Computed values

With HSE06 on r2SCAN geometries, we obtain for an O atom (bonded to 1 In, 1 Ga and 1 Zn; 3.41 Å from the defect) at interstitial H (charge -1; as a hydroxyl; nearest metals Ga at 2.4 Å, In at 2.5 Å, Zn at 2.6 Å, In at 2.7 Å and Zn at 2.7 Å) in amorphous InGaZnO4 generated with a cooling rate of 270 K/ps (remark: such values missed their lab check; a learned potential made the glass; it may ionize in a larger cell; metals trap two of the electrons, and in HSE06 such forms are almost never as stable as charge +1; includes a lasting rearrangement of the glass; the sign means little, as η is near 1) a quadrupole coupling C_Q of ¹⁷O of -3.42 MHz.